Computed values

DFT-LDA run on TiSiGe (C2/m, No. 12), (001) plane strained biaxially by +2.4%, remaining dimensions unchanged finished: density of states N(E) averaged over approximately EF ± 0.4 eV = 0.356 states/eV per atom, total energy per atom referenced to zero strain = 15.01 meV per atom, average in-plane stress (tensile positive) = 6.490 GPa